DFT results

With DD-r2SCANH with spin-orbit coupling, we obtain for CaGe4O9 (C2) an excess of the least direct gap over the band gap by DD-r2SCANH of 0.00 eV.
Calculations on orthorhombic ordered Cd0.6Zn0.4Te0.2S0.8 (Imm2) with DD-r2SCANH with spin-orbit coupling yield an excess of the least direct gap over the band gap by DD-r2SCANH of 0.00 eV.